{"formula": "ThIr", "sg": "Cmcm", "xc": "r2SCAN", "C_abs/V of a small sphere in water (400–700 nm) [μm²/μm³]": 11, "C_abs/V of a small sphere in water (700–1350 nm) [μm²/μm³]": 5.9}
{"formula": "monoclinic CsHgI₃", "sg": "C2/m", "xc": "r2SCAN+rVV10", "shortest Hg–I distance [Å]": 2.75, "shortest Cs–I distance [Å]": 3.87}
{"formula": "monoclinic MgAg₃In", "sg": "P2₁/c", "xc": "r2SCAN", "Ag 4d orbital occupancy per atom": 9.8, "band center ε_4d − E_F of occupied Ag states [eV]": -5.18, "In 5s orbital occupancy per atom": 1.5, "band center ε_5s − E_F of occupied In states [eV]": -5.84, "In 5p orbital occupancy per atom": 2.9, "band center ε_5p − E_F of occupied In states [eV]": -3.06}
{"formula": "rhombohedral K₃Tl₃PbBr₈", "sg": "R3̄m", "xc": "r2SCAN+rVV10 shifted to the HSE06 gap", "refractive index n (λ → ∞)": 1.89, "clamped-ion dielectric permittivity ε(∞)": 3.58, "RI at 589 nm": 1.95, "birefringence in the long-wavelength limit": 0.020, "birefringence at 589 nm": 0.024, "Abbe number": 20}
{"formula": "triclinic Ba₃Bi₂RuO₉", "sg": "P1̄", "xc": "r2SCAN", "calculated bandgap [eV]": 0.80}
{"formula": "CuF2", "sg": "Pbca", "xc": "r2SCAN", "net magnetic moment μ [μB per atom]": 0.00}
{"formula": "tetragonal silver(II) oxide", "sg": "I4₁/a", "xc": "r2SCAN shifted to the HSE06 gap", "refractive index n (λ → ∞)": 3.70, "clamped-ion dielectric permittivity ε(∞)": 13.7, "RI at 589 nm": 3.47, "birefringence in the long-wavelength limit": 1.012, "birefringence at 589 nm": 0.038, "photon energy hν at the 1 per micron onset of direct absorption [eV]": 1.13}
{"formula": "cubic Hg₆TiAs₄Cl₇", "sg": "Pa3̄", "xc": "r2SCAN+rVV10", "Hg 5d orbital occupancy per atom": 9.9, "barycentre of the filled part of the Hg 5d band referenced to the valence band edge E_v [eV]": -7.48, "Ti 3d orbital occupancy per atom": 2.5, "As 4s orbital occupancy per atom": 1.7, "barycentre of the filled part of the As 4s band referenced to the valence band edge E_v [eV]": -12.18, "As 4p orbital occupancy per atom": 3.8}